Computed values

- AgCl in R3m: HSE12 calculated direct band gap 3.081 eV [expt.: AgCl (phase not stated): smallest direct gap = 5.46 eV (4.2 K, exciton peak plus binding energy, optical absorption)]
- ordered Ga0.5Al0.5N in Pna2_1, No. 33: TASK calculated direct band gap 4.401 eV
- AsIn4P2Sb (11-20) in P3m1, No. 156, 8.6 Å film: HISS calculated direct band gap 1.918 eV
- potassium zinc antimonide (K4ZnSb2) in R-3m, No. 166, (10-10) slab, 5.1 Å film: HISS+SOC calculated direct band gap 0.738 eV